Calculated properties

RPBE//rev-vdW-DF2 gives Ni(CO)₂(a) → Ni(CO)(a) + CO(a), NiSi(111), Ni/Si termination (remark: no saddle was found on the path) an E_a along the proposed path (from the adsorbed reactant) of 0.24 eV.

rev-vdW-DF2 gives the reaction CH3N(CH2)CH2O* → CH3N(CH2)CH2* + O* on Cu(111) (remark: this method missed its lab check; no saddle was found on the path) an E_a along the proposed path (from the adsorbed reactant) of 0.57 eV.